Computed values

An ordered monolayer of the alcohol C18H38O (R-OH → RO* + H*, R = octadecyl, H* on a surface anion) on bare anatase TiO2(101) (2.58 molecules per nm², 1 per cell) was studied in optB88-vdW on rev-vdW-DF2 geometries (remark: this kind of calculation missed its lab check; such changes were mostly too negative; protons moved, so the layer isn't quite the equation's product), where its coating-induced vacuum level shift without band bending equals -1.32 eV.
Within rev-vdW-DF2, an ordered monolayer of the carboxylic acid C5H10O2 (R-COOH → RCOO* + H*, R = butyl, H* on a surface anion) on bare monoclinic HfO2(-111) (4.58 molecules per nm², 2 per cell) (remark: this kind of calculation missed its lab check; such changes were mostly too negative) is found to have a coating-induced vacuum level shift without band bending of -1.56 eV.
Within BEEF-vdW on rev-vdW-DF2 geometries, an ordered monolayer of the silanetriol C12H25F3O3Si (O-H* + R-Si(OH)3 → O-Si(OH)2R* + H2O, R = 12,12,12-trifluorododecyl) on α-cristobalite SiO$_2$(101) surface with 4.9 single silanol groups per nm² (4.9 molecules per nm², 2 per cell) (remark: this kind of calculation missed its lab check; such changes were mostly too negative; the silanes aren't cross-linked) is found to have a coating-induced vacuum level shift without band bending of 2.10 eV.
Within r²SCAN+rVV10 on rev-vdW-DF2 geometries, an ordered monolayer of the sulfonic acid C18H38O3S (R-SO3H → RSO3* + ½ H2, R = octadecyl) on adsorbate-free Ru(0001) surface (3.17 molecules per nm², 1 per cell) (remark: this kind of calculation missed its lab check; such changes were mostly too negative) is found to have a Φ$_{coated}$ − Φ$_{uncoated}$ of -2.48 eV.
Within rev-vdW-DF2, an ordered monolayer of the thiol C12H10S (R-SH → RS* + H*, R = biphenyl-4-yl, H* on a surface anion) on bare Cu2O(111) (4.84 molecules per nm², 3 per cell) (remark: this kind of calculation missed its lab check; such changes were mostly too negative; a non-stoichiometric surface may be more stable; the molecules pull a cation off the surface, and may etch it) is found to have a coating-induced vacuum level shift without band bending of -1.42 eV.
Within optB88-vdW on rev-vdW-DF2 geometries, an ordered monolayer of the carboxylic acid C7H6O2 (R-COOH → RCOO* + ½ H2, R = phenyl) on bare TiN(100) (3.2 molecules per nm², 2 per cell) (remark: this kind of calculation missed its lab check; such changes were mostly too negative; noisy by about 0.05 eV) is found to have a Φ$_{coated}$ − Φ$_{uncoated}$ of -0.09 eV.
An ordered monolayer of the aminosilane C22H49NSi (O-H* + R-SiMe2(NMe2) → O-SiMe2R* + HNMe2, R = octadecyl) on 4H-SiC(0001), with one OH on each top Si atom (3.05 molecules per nm², 1 per cell) was studied in optB88-vdW on rev-vdW-DF2 geometries (remark: this kind of calculation missed its lab check; on the hexagonally stacked one of this polytype's two terraces; such changes were mostly too negative), where its coating-induced vacuum level shift without band bending equals -0.44 eV.
Within r²SCAN+rVV10 on rev-vdW-DF2 geometries, an ordered monolayer of the carboxylic acid C12H25NO2 (R-COOH → RCOO* + ½ H2, R = 11-aminoundecyl) on bare Cu(111) (3.64 molecules per nm², 1 per cell) (remark: this kind of calculation missed its lab check; such changes were mostly too negative) is found to have a Φ$_{coated}$ − Φ$_{uncoated}$ of -1.60 eV.
Within rev-vdW-DF2, an ordered monolayer of the thiol C8H18S (R-SH → RS* + H*, R = octyl, H* on a surface anion) on bare AlN(10-10) (4.32 molecules per nm², 2 per cell) (remark: this kind of calculation missed its lab check; such changes were mostly too negative) is found to have a coating-induced vacuum level shift without band bending of -0.37 eV.
Within optB88-vdW on rev-vdW-DF2 geometries, an ordered monolayer of the sulfonic acid C12H26O3S (R-SO3H → RSO3* + H*, R = dodecyl, H* on a surface anion) on clean α-Al$_2$O$_3$(0001) surface (3.41 molecules per nm², 2 per cell) (remark: this kind of calculation missed its lab check; such changes were mostly too negative) is found to have a coating-induced vacuum level shift without band bending of -0.13 eV.
Within r²SCAN+rVV10 on rev-vdW-DF2 geometries, an ordered monolayer of the carboxylic acid C9H18O2 (R-COOH → RCOO* + H*, R = octyl, H* on a surface anion) on bare monoclinic ZrO2(-111) (4.51 molecules per nm², 2 per cell) (remark: this kind of calculation missed its lab check; such changes were mostly too negative) is found to have a coating-induced vacuum level shift without band bending of -1.33 eV.
Within BEEF-vdW on rev-vdW-DF2 geometries, an ordered monolayer of the carboxylic acid C13H26O2 (R-COOH → RCOO* + ½ H2, R = dodecyl) on adsorbate-free Mo(110) surface (3.58 molecules per nm², 1 per cell) (remark: this kind of calculation missed its lab check; such changes were mostly too negative; a carboxylate has bent over, and binds through its carbon too) is found to have a Φ$_{coated}$ − Φ$_{uncoated}$ of -0.76 eV.
An ordered monolayer of the amine C10H6F17N (R-NH2 → RNH2*, R = 1H,1H,2H,2H-perfluorodecyl) on bare W(110) (2.36 molecules per nm², 1 per cell) was studied in rev-vdW-DF2 (remark: this kind of calculation missed its lab check; such changes were mostly too negative), where its Φ$_{coated}$ − Φ$_{uncoated}$ equals -1.29 eV.
An ordered monolayer of the amine C4H11N (R-NH2 → RNH2*, R = butyl) on adsorbate-free Co(0001) surface (4.76 molecules per nm², 1 per cell) was studied in rev-vdW-DF2 (remark: this kind of calculation missed its lab check; such changes were mostly too negative), where its Φ$_{coated}$ − Φ$_{uncoated}$ equals -2.98 eV.
Within r²SCAN+rVV10 on rev-vdW-DF2 geometries, an ordered monolayer of the thiol C12H26S (R-SH → RS* + H*, R = dodecyl, H* on a surface anion) on bare wurtzite ZnO(10-10) (2.98 molecules per nm², 1 per cell) (remark: this kind of calculation missed its lab check; such changes were mostly too negative) is found to have a coating-induced vacuum level shift without band bending of -1.14 eV.
An ordered monolayer of the carboxylic acid C12H24O2 (R-COOH → RCOO* + H*, R = undecyl, H* on a surface anion) on bare (001) surface of the monoclinic polymorph of WO$_3$ (3.69 molecules per nm², 2 per cell) was studied in BEEF-vdW on rev-vdW-DF2 geometries (remark: this kind of calculation missed its lab check; such changes were mostly too negative; protons moved, so the layer isn't quite the equation's product), where its coating-induced vacuum level shift without band bending equals -1.96 eV.